| crystal | case | functional | remark | stable charge across the gap of amorphous In2O3 [e] |
|---|---|---|---|---|
| V_O with added H near the a-HfO2/a-In2O3 interface | z = 2.0 Å into amorphous HfO2, with z = 0 at interface 1 | HSE | one site in one model; shallow levels aren't counted; the passivant doesn't stay bonded at the defect | 3 |